[TASK] C on Si's site with added H near the interface of nitrided SiO2 on the polar faces of 4H-SiC, 0.7 Å from interface 1 into the 4H-SiC, Si-face (0001) 4H-SiC in contact with nitrided SiO2 (remark: one site in one model; shallow levels aren't counted; the passivant doesn't stay bonded at the defect): trap charge state in equilibrium with EF at Ev of 4H-SiC = 1 e, q at EF = E_CBM (4H-SiC) = -1 e
[HSE06] V_Si near the interface of Al2O3 on the 4H polytype of SiC, (0001) face, in 4H-SiC, 1.4 Å from C-face Al2O3/4H-SiC(000-1) interface 2, site coordinated by 4 C (remark: one site in one model; shallow levels aren't counted; the defect moves or rebonds away from this site; includes a wider rearrangement of the stack): trap charge state in equilibrium with EF at Ev of 4H-SiC = 2 e, q at EF = E_CBM (4H-SiC) = 0.00 e